Simulation summary

Q: What does HSE06 on r2SCAN geometries give for a Ga atom (bonded to 4 O at 1.83 to 1.89 Å) (the highest in coupling of 3 such) in amorphous gallium zinc oxide with an atomic Ga:Zn ratio of 2:1 (pristine, quenched model 7) (remark: such values missed their lab check; a learned potential made the glass)?
A: The ⁷¹Ga quadrupole coupling C_Q (eQV_zz/h) is 19.0 MHz.

Q: What does r²SCAN give for hexagonal wurtzite GaN having Ca on 18.8% of its cation sites and compensating vacancies on 6.25% of its N sites (σ = 0, single SQS configuration, Ga₃₉Ca₉N₄₅) (remark: not checked against measurements)?
A: The lattice constant a is 3.287 angstrom and the c-axis lattice constant is 5.291 angstrom.

Task: estimate the harmonic transition-state theory on optB88-vdW//rev-vdW-DF2 result for the reaction Rh(cod)(Cp)* → Rh(Cp)* + cod* on Rh(211) precovered with 1.1 (Cp) per nm² (1.78 nm² cell, cod: 1,5-cyclooctadiene) (remark: the same calculation in rev-vdW-DF2 missed its lab check on clean surfaces' barriers; an adsorbate's ring lies on the surface, and has nearly left its metal; DFT didn't follow the whole path; may be too fast, as any rise to the separated fragments isn't counted).
Answer: log₁₀ of the forward rate constant k_f (s⁻¹) at 200 °C 9.5, log₁₀ of the forward rate constant k_f (s⁻¹) at 300 °C 10.3 and log₁₀ of the forward rate constant k_f (s⁻¹) at 400 °C 10.9

Q: What does ωB97M-V/SMD//B3LYP-D4 with 12 explicit outer waters give for [VO₂(C₂H₅NO₂)₂(H₂O)]+ in aqueous media (trigonal bipyramidal, singlet, ligand bound by 2 carboxyl O, protonated at amine N ×2; ligand, in any protonation state: glycinate)?
A: The total IAO charge on the outer water molecules is 0.20 e.

Q: What does optB88-vdW//rev-vdW-DF2 give for I loss from SiH₂I₂* to give SiH₂I* and I* on the Si-terminated (110) facet of Mo₃Si already carrying 7.4 Br adatoms per nm² (slab area 1.35 × 10⁻¹⁴ cm² per cell) (remark: the same calculation in rev-vdW-DF2 missed its lab check on clean surfaces' barriers; the layer rearranges into a higher form than its reference, and a lower one may exist)?
A: The forward barrier E_a,fwd, referenced to the adsorbed reactant is 1.79 eV and the activation barrier for the back reaction starting from separately adsorbed products is 0.53 eV.

Task: estimate the r2SCAN-D4//ωB97X-D3(BJ) result for the gas-phase conversion of WO₂Cl₂ to WO₂(SiCl₃)Cl via silylation by SiHCl₃ with release of HCl (remark: not checked against measurements).
Answer: enthalpic barrier at 298 K from infinitely separated reactants along the singlet reaction path 168.8 kJ/mol

Task: estimate the r2SCAN on r2SCAN+rVV10 geometries result for an O atom (bonded to C, and to Al of the surface; O-C 1.17 Å, O-surface Al 2.05 Å; one of 2 alike) of intact adsorbed dicobalt hexacarbonyl tert-butylacetylene on bare (0001) surface of α-Al₂O₃ (at a coverage of 0.73/nm²) (remark: a bond of the surface opens; less sure, as electrons probably drifted into a level that the hole pulls down).
Answer: q_Bader(O) with the core hole (hole charge included) -0.78 e and extra electrons in the adsorbate's Bader volumes with the core hole relative to the ground state (overestimate of charge transfer) 0.16

Task: estimate the r2SCAN ΔSCF on r2SCAN+rVV10 geometries result for an N atom (bonded to 2 C and Si, and to Al of the surface) of intact adsorbed SiH3(NMe2) on clean (101̄0)-oriented AlN surface (at a coverage of 1.08/nm²) (remark: not checked against measurements; at best metastable, as a reacted form is lower).
Answer: core-level N 1s binding-energy shift (relative to N bonded to 2 C and Si in gaseous SiH3(NMe2)) -0.42 eV, initial-state part of the N 1s shift (relative to N bonded to 2 C and Si in gaseous SiH3(NMe2)) 1.42 eV and final-state (screening) part of the N 1s shift (relative to N bonded to 2 C and Si in gaseous SiH3(NMe2)) -1.84 eV

Task: estimate the r²SCAN result for an O atom (bonded to 1 In and 3 Zn; 3.58 Å from the defect) at an O vacancy (charge 0; the missing O was bonded to 2 In and 2 Zn; nearest metals In at 1.7 Å, Zn at 2.1 Å, Zn at 2.4 Å, In at 2.6 Å and Zn at 3.2 Å) in amorphous indium zinc oxide with an atomic In:Zn ratio of 1:2 (remark: not checked against measurements; a learned potential made the glass; it may ionize in a larger cell; with the core hole its sign may differ).
Answer: initial-state O 1s core-level binding energy shift relative to the O average in the defect-free film 0.01 eV and initial-state chemical shift of the O 1s XPS binding energy from the same atom's defect-free value -0.01 eV

Task: estimate the HSE result for N_B in h-boron nitride (P6₃/mmc) (at the measured lattice, charge +1, spin 1/2, about D3h symmetry, nucleus: B with 3 N at 1.42 to 1.48 Å, 2.5 Å from the atom with the most spin, mean of 6 alike).
Answer: C_Q(¹¹B) 3.43 MHz, electric field gradient asymmetry parameter 0.44, integrated spin magnetization in the atom's Voronoi volume 0.011 electrons, local s-channel spin population (PAW-sphere projection) -0.001 electrons and net p-electron spin within the atom's projector augmented-wave sphere 0.002 electrons

Q: What does rev-vdW-DF2 give for SiClF₂ adsorbed on the Si/Ti-terminated Ti₅Si₃(0001) surface (remark: the program warned about an electronic state)?
A: The minimum bond length from adsorbed-species silicon to surface titanium is 2.65 angstrom, the minimum bond length from adsorbed-species fluorine to surface titanium is 2.29 angstrom, the minimum bond length from adsorbed-species chlorine to surface titanium is 2.61 angstrom, the max. F-Si bond length (adsorbate) is 1.68 angstrom and the length of the Si–Cl bond in the adsorbed state is 2.17 angstrom.

Q: What does r2SCAN on r2SCAN+rVV10 geometries give for a surface Zr atom (bonded to 7 O, and to F of the adsorbate; 1.2 Å below the adsorbate-free surface's top heavy atom) beside intact adsorbed hexafluorobutadiene on hydroxylated (1̄11) surface of monoclinic ZrO₂ with 4.5 bridging OH groups per nm² (at a coverage of 0.75/nm²)?
A: The Bader charge on Zr in the ground state is 2.69 e and the q_Bader(Zr) with the core hole (hole charge included) is 2.73 e.

Q: What does HSE06 on r2SCAN geometries give for a Ga atom (bonded to 4 O at 1.82 to 1.91 Å) in amorphous gallium zinc oxide with an atomic Ga:Zn ratio of 5:1 (pristine, quenched model 4) (remark: such values missed their lab check; a learned potential made the glass)?
A: The ⁷¹Ga quadrupole coupling C_Q (eQV_zz/h) is 16.3 MHz.

Q: What does r2SCAN+rVV10 give for the reaction GaCl3(g) + H* → GaCl2* + HCl(g) (exchange with a surface group; the molecule's Cl atom bonds to the surface group's H atom, and the rest of the molecule stays on the surface) at a surface N adatom on H-covered InN(0001)-2×2 with N adatoms (1.30 nm² cell) (remark: not checked against measurements)?
A: The adsorption energy of the reactant before it reacts (negative values mean binding) is -3.14 eV and the reaction energy ΔE, separated reactants → separated products is 0.13 eV.

Q: What does r2SCAN+rVV10 give for a regular Al-O bond near the interface of amorphous Al₂O₃ on monolayer WSe₂ (1.8 Å into the amorphous Al2O3 from interface 1, total charge 0, reaction: among the atoms of Al-O + HF, a step that breaks Al-O and O-H and forms Al-F and O-H) (remark: one path at one site in one model; a more direct path may be much lower; may include a change elsewhere in the stack; the top is that of the reactants' approach, before the bond breaks; only H's modes are counted, with one too many at the saddle; not checked against measurements)?
A: The forward-barrier shift from zero-point motion with hydrogen is 0.008 eV, the ZPE correction to the forward barrier (D) is 0.005 eV, the ΔZPE of the reverse barrier with hydrogen is 0.015 eV, the zero-point correction to the reverse barrier with deuterium is 0.011 eV, the ΔE_ZPE (reaction, H) is -0.008 eV and the ΔZPE of reaction for D is -0.005 eV.

Task: estimate the PBEsol ΔSCF on r2SCAN+rVV10 geometries result for an In atom (bonded to 2 C and O, and to O of the surface) of intact adsorbed InMe2(OiPr) on α-cristobalite SiO2(101) with 4.9 single silanols per nm² (coverage 0.61 per nm²) (remark: not checked against measurements; at best metastable, as a reacted form is lower).
Answer: core-level In 3d5/2 binding-energy shift (relative to In bonded to O and 2 C in gaseous InMe2(OiPr)) -0.14 eV